Simulation summary

Formula; Symmetry; System; Method; Remark; Result; expt.
PdN₂F₂; C2/m; -; r²SCAN+rVV10 and r²SCAN; -; polaron effective mass mp* (holes) 6.0 m_e; -
intermetallic Ti₈Mo₂Fe; C2/m; -; r²SCAN+SOC; -; "magneto-crystalline anisotropy energy density K_MCA 0.056 MJ/m³; MAE 0.021 meV per magnetic atom; magnetocrystalline anisotropy field μ₀H_A 0.65 T; κ (magnetic hardness) 1.24; upper bound on (BH)_max 9 kJ/m³"; -
CaB₁₂H₁₂; C2/c; at 300 K; r²SCAN; -; "four-phonon share of heat-carrying phonon scattering in per cent 45; off-diagonal contribution to lattice thermal conductivity in percent 51"; -
intermetallic LaAu₄In₂; I4/mmm; -; r²SCAN; -; "principal EFG component Vzz at the La site -0.28 ×10²¹ V/m²; magnitude of the La quadrupole coupling constant 1.41 MHz; highest ν_NQR(La) 0.301 MHz; principal EFG component Vzz at the Au site 2.20 ×10²¹ V/m²; EFG asymmetry parameter η at the Au site 0.14"; -
intermetallic EuPdPt; Imma; -; r²SCAN; -; "principal EFG component Vzz at the Pt site -26.6 ×10²¹ V/m²; EFG asymmetry parameter η at the Pt site 0.03"; -
intermetallic PdAg₁₄Au; Amm2; -; r²SCAN; -; "principal EFG component Vzz at the Au site -7.99 ×10²¹ V/m²; EFG asymmetry parameter η at the Au site 0.01; magnitude of the Au quadrupole coupling constant 106 MHz; highest ν_NQR(Au) 52.8 MHz"; -
intermetallic ScZrCo₂Al; Imm2; -; r²SCAN; -; ⟨μ_spin(Co)⟩ including induced moments 0.41 μ_B; -
Hf2Co2Al; Immm; -; r²SCAN; The state that began with all its spins parallel has lost its moments, and lies 2.8 meV per spin above this order in r2SCAN, which is far less than parallel spins do in the model. So its spins don't follow the model, and none of these values can be relied on; ⟨μ_spin(Co)⟩ including induced moments 0.23 μ_B; -
strontium lead manganese chloride (SrPbMn₂Cl₈); I4̄m2; -; r²SCAN+SOC; -; MAE -0.16 meV per magnetic atom; -
Ce₂H₄Se; R3̄m; -; r²SCAN; -; "K/μ 1.50; longitudinal speed of sound 4.81 km/s; transverse wave speed cT 2.86 km/s; vm 3.17 km/s; Debye temp. 385 K; minimum lattice thermal conductivity κ_min 0.98 W/m·K"; -
intermetallic Sc₂MnGa₃; P6₃/mmc; -; r²SCAN+SOC; -; MAE 0.099 meV per magnetic atom; -
barium zirconium oxide (BaZrO₃); I4/mcm; Nb_{Zr}; r²SCAN with HSE06 band edges; further charges may be stable; luminescence band width at 300 K for capture of a hole by the defect with charge 0 0.68 eV; -
Si (110) contacted by VN; -; -; r²SCAN; -; interface energy per unit area 0.90 J m-2; -
LaAuOTe; Cmme; -; r²SCAN; -; "magnitude of the Au quadrupole coupling constant 370 MHz; highest ν_NQR(Au) 189 MHz; EFG asymmetry parameter η at the O site 0.78; magnitude of the O quadrupole coupling constant 0.213 MHz; highest ν_NQR(O) 0.059 MHz"; -
yttrium bismuth iridium oxide (YBi₂IrO₈); Cmmm; Ir-193 Moessbauer spectrometry; r²SCAN; -; "Ir isomer shift relative to Ir metal 0.05 mm/s; nuclear quadrupole splitting of Ir 1.00 mm/s; principal EFG component Vzz at the Ir site 6.47 ×10²¹ V/m²; EFG asymmetry parameter η at the Ir site 0.13"; -
lanthanum magnesium zinc sulfide (La₂MgZnS₅); Cmc2₁; -; HSE06+SOC; -; "undoped thermopower at 900 K with ∇T along a -633 μV K⁻¹; intrinsic Seebeck coefficient along the b axis at 900 K -21 μV K⁻¹"; -
intermetallic Sc₄CuAu₂Ga; R3̄m; -; r²SCAN; -; "principal EFG component Vzz at the Au site 0.35 ×10²¹ V/m²; EFG asymmetry parameter η at the Au site 0.00"; -
strontium calcium tungsten oxide (Sr₂CaWO₆); P2₁/c; V_{O}, site 4e at 0.27 0.73 0.45; DD-RSH-CAM; further charges may be stable; donor ionization energy (+/0) 1.13 eV; -
barium rhodium iridium germanide (BaRhIrGe₂); I4̄m2; -; r²SCAN; -; "principal EFG component Vzz at the Ir site 10.1 ×10²¹ V/m²; EFG asymmetry parameter η at the Ir site 0.00; magnitude of the Ir quadrupole coupling constant 200 MHz; highest ν_NQR(Ir) 100 MHz"; -
gallium selenide (Ga₇Se₁₀); R32; conduction electrons; r²SCAN+SOC; -; S (300 K, doping 1e+21 cm⁻³) -71 μV K⁻¹; -
rubidium sodium nickel fluoride (Rb₂NaNiF₆); I4/mmm; -; r²SCAN+U; -; me* 5.10 m_e; -
lanthanum cobalt copper germanide (LaCoCuGe₂); I4̄m2; -; r²SCAN+SOC; -; "magneto-crystalline anisotropy energy density K_MCA -0.0030 MJ/m³; MAE -0.0017 meV per magnetic atom"; -
TiN (001)/LiTaO₃ (112̄0); -; -; r²SCAN+rVV10 with HSE06 band edges; -; Schottky barrier Φn 0.98 eV; -
intermetallic Mn₂Ga; I4/mmm; -; r²SCAN+SOC; -; "magneto-crystalline anisotropy energy density K_MCA -1.35 MJ/m³; MAE -0.18 meV per magnetic atom"; Mn2Ga (phase not stated): magnetic anisotropy constant = 2.35 MJ/m³ (298 K)